{"formula": "Cr2BaNaF9", "sg": "P21/c, No. 14", "xc": "r2SCAN+U", "average Bader volume per Na atom [Å3]": 8.8, "average Bader volume per Ba atom [Å3]": 23.5, "average Bader volume per Cr atom [Å3]": 7.4, "average Bader volume per F atom [Å3]": 13.7}
{"formula": "Pd4Y5Si6", "sg": "Immm, No. 71", "xc": "r²SCAN", "average Bader volume per Y atom [Å3]": 15.2, "average Bader volume per Pd atom [Å3]": 21.5, "average Bader volume per Si atom [Å3]": 20.0}
{"formula": "SnY4SbTe2", "sg": "P2/m, No. 10", "xc": "r2SCAN+rVV10", "average Bader volume per Y atom [Å3]": 17.2, "average Bader volume per Sn atom [Å3]": 42.0, "average Bader volume per Sb atom [Å3]": 41.9, "average Bader volume per Te atom [Å3]": 42.0}
{"formula": "TlRbGe2Br6", "sg": "C2/c, No. 15", "xc": "r2SCAN+rVV10", "average Bader volume per Rb atom [Å3]": 28.3, "average Bader volume per Tl atom [Å3]": 31.9, "average Bader volume per Ge atom [Å3]": 24.2, "average Bader volume per Br atom [Å3]": 37.8}
{"formula": "CuRh4Sc5", "sg": "P4/mmm, No. 123", "xc": "r²SCAN", "average Bader volume per Sc atom [Å3]": 10.4, "average Bader volume per Rh atom [Å3]": 23.3, "average Bader volume per Cu atom [Å3]": 21.2}
{"formula": "Zn2Ag2Mg", "sg": "C2/m, No. 12", "xc": "r²SCAN", "average Bader volume per Mg atom [Å3]": 5.9, "average Bader volume per Ag atom [Å3]": 21.1, "average Bader volume per Zn atom [Å3]": 16.4}
{"formula": "Sn2Ni4Sc3", "sg": "P-3m1, No. 164", "xc": "r²SCAN", "average Bader volume per Sc atom [Å3]": 10.9, "average Bader volume per Ni atom [Å3]": 16.3, "average Bader volume per Sn atom [Å3]": 21.9}
{"formula": "Zn2Co4La3", "sg": "C2/m, No. 12", "xc": "r²SCAN", "average Bader volume per La atom [Å3]": 24.1, "average Bader volume per Co atom [Å3]": 17.6, "average Bader volume per Zn atom [Å3]": 18.2}